scalar-relativistic PBE0 gives an isolated pair of neutral V and Au atoms (lowest electronic state found, head-on collision, by centre-of-mass energy) (remark: not checked against measurements) a closest-approach distance at 1 eV of 1.876 angstrom, a closest-approach distance at 3 eV of 1.777 angstrom, a closest-approach distance at 10 eV of 1.588 angstrom, a closest-approach distance at 30 eV of 1.359 angstrom, a closest-approach distance at 100 eV of 1.094 angstrom and a closest-approach distance at 300 eV of 0.865 angstrom.

scalar-relativistic LDA predicts that the isolated neutral Cs–Bi diatomic system (lowest state identified, atoms colliding head-on, vs. initial relative kinetic energy) (remark: not checked against measurements) has a closest-approach distance at 300 eV of 1.067 angstrom, a closest-approach distance at 1000 eV of 0.796 angstrom and a closest-approach distance at 3000 eV of 0.583 angstrom.

scalar-relativistic PBE0 predicts that the isolated neutral H–Ne diatomic system (lowest state identified, atoms colliding head-on, vs. initial relative kinetic energy) (remark: not checked against measurements) has a closest-approach distance at 1000 eV of 0.0887 angstrom.

scalar-relativistic r²SCAN gives the isolated neutral Xe–Ir diatomic system (lowest state identified, atoms colliding head-on, vs. initial relative kinetic energy) (remark: not checked against measurements) a closest-approach distance at 300 eV of 1.025 angstrom, a closest-approach distance at 1000 eV of 0.768 angstrom and a closest-approach distance at 3000 eV of 0.565 angstrom.

scalar-relativistic LDA gives an isolated pair of neutral Ar and Ni atoms (lowest electronic state found, head-on collision, by centre-of-mass energy) (remark: not checked against measurements) a closest-approach distance at 1000 eV of 0.4933 angstrom and a closest-approach distance at 3000 eV of 0.3294 angstrom.

scalar-relativistic r²SCAN gives the isolated neutral Be–Os diatomic system (lowest state identified, atoms colliding head-on, vs. initial relative kinetic energy) (remark: not checked against measurements; lacks spin-orbit coupling, which matters here) a closest-approach distance at 1 eV of 1.500 angstrom, a closest-approach distance at 3 eV of 1.417 angstrom, a closest-approach distance at 10 eV of 1.248 angstrom, a closest-approach distance at 30 eV of 1.030 angstrom and a closest-approach distance at 100 eV of 0.788 angstrom.

scalar-relativistic PBE0 predicts that an isolated pair of neutral Co and La atoms (lowest electronic state found, head-on collision, by centre-of-mass energy) (remark: not checked against measurements) has a closest-approach distance at 1000 eV of 0.628 angstrom and a closest-approach distance at 3000 eV of 0.4518 angstrom.

scalar-relativistic PBE0 predicts that the isolated neutral Rh–Bi diatomic system (lowest state identified, atoms colliding head-on, vs. initial relative kinetic energy) (remark: not checked against measurements; lacks spin-orbit coupling, which matters here) has a closest-approach distance at 1 eV of 2.001 angstrom, a closest-approach distance at 3 eV of 1.908 angstrom, a closest-approach distance at 10 eV of 1.743 angstrom, a closest-approach distance at 30 eV of 1.537 angstrom and a closest-approach distance at 100 eV of 1.269 angstrom.

scalar-relativistic ωB97M-V predicts that a homonuclear pair of neutral aluminum atoms in isolation (lowest state identified, atoms colliding head-on, vs. initial relative kinetic energy) (remark: not checked against measurements) has a closest-approach distance at 1 eV of 1.892 angstrom, a closest-approach distance at 3 eV of 1.743 angstrom, a closest-approach distance at 10 eV of 1.472 angstrom, a closest-approach distance at 30 eV of 1.135 angstrom, a closest-approach distance at 100 eV of 0.813 angstrom and a closest-approach distance at 300 eV of 0.594 angstrom.

scalar-relativistic LDA gives the isolated neutral He–Sn diatomic system (lowest state identified, atoms colliding head-on, vs. initial relative kinetic energy) (remark: not checked against measurements) a closest-approach distance at 1 eV of 1.682 angstrom, a closest-approach distance at 3 eV of 1.443 angstrom, a closest-approach distance at 10 eV of 1.173 angstrom, a closest-approach distance at 30 eV of 0.931 angstrom, a closest-approach distance at 100 eV of 0.667 angstrom and a closest-approach distance at 300 eV of 0.4553 angstrom.

scalar-relativistic Hartree-Fock predicts that the isolated neutral Pd–Re diatomic system (lowest state identified, atoms colliding head-on, vs. initial relative kinetic energy) (remark: not checked against measurements; lacks spin-orbit coupling, which matters here) has a closest-approach distance at 1 eV of 2.147 angstrom, a closest-approach distance at 3 eV of 1.981 angstrom, a closest-approach distance at 10 eV of 1.732 angstrom, a closest-approach distance at 30 eV of 1.462 angstrom and a closest-approach distance at 100 eV of 1.189 angstrom.

scalar-relativistic LDA gives the isolated neutral Cl–Br diatomic system (lowest state identified, atoms colliding head-on, vs. initial relative kinetic energy) (remark: not checked against measurements) a closest-approach distance at 1000 eV of 0.525 angstrom and a closest-approach distance at 3000 eV of 0.3497 angstrom.